DFT results

formula  case  method  remark  result
a free-standing (110) film of 5 cation layers cut from polar orthorhombic (Pmn21) HfO2  indexed on a 3.4 × 5.1 × 3.8 Å cell, with 2 H2O taken up on each face per 47 Å² cell  one-shot HSE06 on r2SCAN+rVV10 orbitals and geometries  not checked against measurements; sensitive to the arrangement of H; the k-mesh can miss a band edge  electron affinity (from the bulk band edge, face with the higher vacuum level) 2.09 eV; electron affinity (from the bulk band edge, face with the lower vacuum level) 2.06 eV
a free-standing (011) film of 6 cation layers cut from monoclinic (P21/c) ZrO2  bare  one-shot HSE06 on r2SCAN+rVV10 orbitals and geometries  not checked against measurements; the k-mesh can miss a band edge  electron affinity (from the bulk band edge, mean of both faces) 1.69 eV
Pbcn Hf₀.₅Zr₀.₅O₂ (111) slab in vacuum (3 cation layers)  indices defined for lattice constants 4.9, 5.7, 5.2 Å, hafnium and zirconium occupying alternate planes, nothing adsorbed  one-shot HSE06 on r2SCAN+rVV10 orbitals and geometries  not checked against measurements; it may have no barrier to the lower form; only metastable; the k-mesh can miss a band edge  electron affinity (from the bulk band edge, face with the higher vacuum level) 2.13 eV; electron affinity (from the bulk band edge, face with the lower vacuum level) 2.04 eV